1. F2 Mg1 Mn2 O8 P2 [P1], neutral vacancy on the F sublattice (next to 1 Mg and 1 Mn), 30-atom cell, μi = μi(pure element): DFT (LDA) (remark: doubtful: it includes the strain energy of another functional's geometry) defect formation energy 4.85 eV
2. Mg2CdO3 [Cc], neutral O vacancy (site 1 of 3), 36-atom cell, from the pure elements: DFT (PBEsol) defect formation energy 3.64 eV
3. Pt5 Sb1 Sr1 [P-1], neutral vacancy on the Sb sublattice, 42-atom cell, μi = μi(pure element): PET-MAD-S 1.6 (machine-learned potential) defect formation energy 2.66 eV
4. Mg2IrCu3 [R-3m], neutral Mg-on-Ir antisite, 24-atom cell, from the pure elements: DFT (PBEsol) defect formation energy 0.95 eV
5. Cu2 Mg1 O4 [Imma], neutral vacancy on the Cu sublattice (4-fold site), 28-atom cell, μi = μi(pure element): hybrid DFT (HSE06) (remark: doubtful: it includes the strain energy of another functional's geometry) defect formation energy 4.34 eV
6. In6 Pt1 [P4/mmm], neutral vacancy on the In sublattice (site 1 of 3), Pt-rich limit, 28-atom supercell: DFT (r2SCAN) defect formation energy -0.23 eV
7. C6 Mo2 Ti3 W1 [C2/m], neutral vacancy on the C sublattice (next to 2 Mo, 3 Ti and 1 W), 36-atom cell, μi = μi(pure element): hybrid DFT (HSE06) (remark: doubtful: it includes the strain energy of another functional's geometry) defect formation energy -0.31 eV
8. C7 Ge1 Si8 [F-43m], neutral native C interstitial, 64-atom cell, μi = μi(pure element): DFT (r2SCAN) defect formation energy 4.03 eV
9. Ir1 Ni8 [I4/mmm], neutral H interstitial defect, Ni-rich limit, 27-atom supercell: DFT (PBEsol) defect formation energy 0.04 eV
10. Cd6 Pb2 Se5 Te3 [P1], neutral Cd-on-Te antisite defect (site 3 of 3), 32-atom cell, μi = μi(pure element): DFT (r2SCAN) defect formation energy 2.68 eV
11. La3MnGaS7 [P63], neutral H interstitial, 24-atom cell, from the pure elements: MACE-MPA-0 (machine-learned potential) (remark: not the ground state) defect formation energy 0.74 eV
12. Pd2 Se3 Sn1 Te3 [Cm], neutral vacancy on the Pd sublattice (site 1 of 2), 27-atom cell, μi = μi(pure element): PET-OMAD-S (machine-learned potential) (remark: doubtful: the cell, or its vacuum, may be too small for this result) defect formation energy 1.55 eV